First-principles data

crystal  symmetry  case  theory  remark  result  experiment
MgBeSi2P4  I-4  -  DFT (LDA)  doubtful: it includes the strain energy of another functional's geometry  energy of formation -0.36 eV/atom  -
Cs2Rb2Cu2PAs  Pm, No. 6  -  DFT-PBEsol  -  mean electron mass 0.39 m_e  -
Ba6ScPbO2  P4/mmm  P4/mmm order with 33% unlike pairs  DFT-r2SCAN  -  density of states within about 0.4 eV of the Fermi level 1.020 states/eV per atom; energy relative to the Fm-3m order -14.72 meV/atom  -
LiCuBi2O2S2  P-4m2, No. 115  -  rev-vdW-DF2  -  elastic constant C33 100.6 GPa; elastic constant C44 35.95 GPa; median energy of the optical transitions 4.183 eV; Poisson's ratio (Hill average) 0.294; longitudinal speed of sound in a polycrystal 4.232 km/s; transverse speed of sound in a polycrystal 2.286 km/s  -
MnCo2Ni4Pt  Fmm2, No. 42  -  DFT-r2SCAN  -  energy of formation -0.13 eV/atom  -
C6H13ClN2  Cmc21  at 3 GPa  DD-RSH-CAM  -  calculated smallest direct gap 8.425 eV  -
LiIn2GaI4  P2/m, No. 10  -  PET-OMat-S (machine-learned potential)  -  lowest optical phonon at the zone centre (negative if imaginary) -32.28 cm⁻¹  -
Mg4Ir8Al3Si  Pm-3m, No. 221  -  r2SCAN+rVV10  -  energy of formation -0.72 eV/atom  -
molybdenum disulphide (MoS2)  R-3m, No. 166  -  HSE06+D3(BJ)  -  bulk modulus 66 GPa  MoS2 (P63/mmc): bulk modulus 53.4 GPa
C6H14AuN4O12  P-1, No. 2  -  BEEF-vdW  -  density of states within about 0.4 eV of the Fermi level 0.076 states/eV per atom  -
Pt6Mn5Fe  C2/m, No. 12  same cell size and shape as Ni6Mn5Fe  DFT-PBEsol  doubtful  mean distance to the nearest neighbour 2.403 Å; mean distance from the Pt site to its 12 nearest neighbours 2.489 Å  -
HfZr4Se5Te5  P3m1  -  r2SCAN+rVV10  -  density of states within about 0.4 eV of the Fermi level 0.224 states/eV per atom  -